DFT results

Task: estimate the r2SCAN+D4 result for ZrH$_{2}$Si$_{2}$O$_{5}$ in C2.
Answer: energy cost of exfoliation per unit area (ΔE$_{exf}$) 11.9 meV Å⁻²

Task: estimate the r2SCAN+rVV10 result for Si$_{2}$O$_{3}$ClF in Pmn2$_{1}$.
Answer: energy cost of exfoliation per unit area (ΔE$_{exf}$) 12.1 meV Å⁻², IP of the freestanding monolayer 8.54 eV, total magnetic moment per area of an isolated single layer 0 μB per nm², theoretical minimum vertical gap of the isolated monolayer minus its band gap 0.00 eV and theoretical bandgap difference ΔE$_{g}$ (isolated layer minus bulk crystal) 0.30 eV

Task: estimate the r2SCAN+rVV10 result for Bi2Te3-type In2Te3 in R-3m.
Answer: energy cost of exfoliation per unit area (ΔE$_{exf}$) 21.1 meV Å⁻², IP of the freestanding monolayer 5.63 eV, total magnetic moment per area of an isolated single layer 0 μB per nm², theoretical bandgap difference ΔE$_{g}$ (isolated layer minus bulk crystal) 0.00 eV and vacuum level difference across the freestanding monolayer 0.00 eV

Task: estimate the r2SCAN+D4 result for YNbN2I2 in C2/m.
Answer: energy cost of exfoliation per unit area (ΔE$_{exf}$) 10.5 meV Å⁻²

Task: estimate the r2SCAN+D4 result for ZnGeI$_{4}$ in Pm.
Answer: energy cost of exfoliation per unit area (ΔE$_{exf}$) 9.5 meV Å⁻²

Task: estimate the r2SCAN+rVV10 result for Al$_{3}$SbTe$_{6}$ in P31m.
Answer: energy cost of exfoliation per unit area (ΔE$_{exf}$) 15.2 meV Å⁻²